Computed values

* WHfO$_{4}$ (Pmmm, No. 47): SCAN calculated band gap 0.00 eV
* RbLaCl$_{4}$ (11$\bar{2}$0) (R$\bar{3}$m, No. 166), film 5.1 angstroms in thickness: PBE0@PBE ionization potential 8.43 eV
* K$_{2}$S$_{3}$ (100) (Cmc2$_{1}$, No. 36), film 7.1 angstroms in thickness: SevenNet-l3i5 (machine-learned potential) surface energy 0.18 J/m²
* TiNb2Mo4 (Cm), neutral Nb-on-Ti antisite, 28-atom cell, from the pure elements: DFT-r2SCAN defect formation energy -0.11 eV
* Mg$_{3}$S$_{2}$Te (P3m1, No. 156), Sb atom occupying a Mg lattice site (Sb$_\text{Mg}$) (next to 1 S and 3 Te), 1 of 12 replaced: r2SCAN+rVV10 (remark: doubtful: the moment doesn't fit the electron count, so bands are partly filled on this k-mesh) net spin moment of the cell 0.656 μB, largest spin moment on one atom 0.194 μB
* ordered Ge$_{0.125}$Si$_{0.875}$ (R3m, No. 160), neutral Si vacancy (V$_\text{Si}$) (site 3 of 7), 32 atoms/cell: DFT-PBE calculated gap between filled and empty levels 0.000 eV
* Au (311), film 6.2 angstroms in thickness: DFT-PBE work function 5.15 eV [experimental value: Au (Fm-3m): work function = 5.1 eV (approximate)]
* TiW (100) (Cmmm, No. 65), film 9.4 angstroms in thickness: DFT-PBE density of states within about 0.2 eV of the Fermi level 1.375 states/eV per atom
* YVAl$_{6}$ (I4mm, No. 107): PET-OMat-S (machine-learned potential) (remark: without LO-TO splitting) top optical phonon 331 cm⁻¹
* HfSnGe$_{4}$Si$_{2}$O$_{16}$ (Cm, No. 8): DFT-PBEsol mean electron mass 0.31 electron masses
* MgNb$_{2}$O$_{6}$ (100) (P$\bar{4}$2$_{1}$m, No. 113), film 9.5 angstroms in thickness: DFT-PBE electron affinity 4.64 eV
* Ge2Sc2Te5 (P-3m1), neutral Te interstitial, 36-atom cell: rVV10 largest shift of a host atom 0.283 Å
* Cs2Pb2Cl5F (Amm2): DFT-PBE density 4.243 g/cm³, mean distance to the nearest neighbour 2.893 Å, lattice constant a 5.784 Å, lattice constant b 10.41 Å, lattice constant c 11.40 Å, mean distance from F to its 2 nearest neighbours 2.390 Å
* NiGe, (001) film, about 9 Å thick: DFT-PBEsol lattice constant a 3.438 Å, lattice constant b 5.316 Å, mean distance to the nearest neighbour 2.333 Å, height between the outermost atoms 7.489 Å
* monoclinic Cr$_{3}$Se$_{4}$ (001), film 5.7 angstroms in thickness: DFT-PBE surface energy 0.88 J/m²
* LaC$_{2}$, (110) film, about 14 Å thick, with yttrium in place of the outermost lanthanum: DFT-PBE mean distance to the nearest neighbour 1.730 Å, height between the outermost atoms 11.06 Å, distance from a replaced site to the nearest atom of the rest of the film 2.518 Å